Q: What does PBEsol give for aluminum monotelluride [Fm-3m] (-1.5% uniaxial strain along [001])?
A: The V/N is 24.1 Å³/atom.

Q: What does SOGGA give for Hg4S3Se [Pmn21]?
A: The V/N is 26.0 Å³/atom.